First-principles data

compound, symmetry, case, functional, remark, result
Cs₂POF₅, I4mm, -, DFT-LDA, -, mean electron mass 0.64 electron masses
MgZr₂In, Cmmm, -, DFT (PBEsol), -, volume 21.1 Å³ per atom
HfZrZnGa, I-4m2, -, DFT (PBEsol), -, computed band gap 0.00 eV
IrRh₃, I4/mmm, -, HSE06 hybrid DFT, -, computed band gap 0.00 eV
Ca2ZnIn3, Cm, -, DFT (PBEsol), -, lowest optical phonon at the zone centre (negative if imaginary) 60.85 cm⁻¹; electron-phonon coupling constant λ 0.414; electrons' mean free path at 300 K 7.169 nm
Sc₂AlN₃, I4/mmm, -, HSE06 hybrid DFT, -, computed band gap 1.33 eV
HfGeO₄, Cmmm, -, SevenNet-0 (machine-learned potential), -, shear modulus (Hill average) 106.2 GPa; Young's modulus (Hill average) 271.9 GPa; Poisson's ratio (Hill average) 0.281; longitudinal speed of sound in a polycrystal 6.686 km/s; transverse speed of sound in a polycrystal 3.693 km/s; elastic Debye temperature 547.5 K
Zr3TiO, Pm-3m, -, SCAN+rVV10, -, energy of formation -1.23 eV per atom
ScSn, Cmcm, -, HSEsol, without LO-TO splitting, top optical phonon 240 cm⁻¹
SrGaN, P4/nmm, -2% uniaxial strain along [100], HSE06 hybrid DFT, -, lowest optical phonon at the zone centre (negative if imaginary) 58.62 cm⁻¹
Pt5Cu4, I4/mmm, -, MACE-MPA-0 (machine-learned potential), -, bulk modulus 193 GPa
CdHg₂ZnTe₄, I-4, -, DFT (PBEsol), -, bulk modulus 44 GPa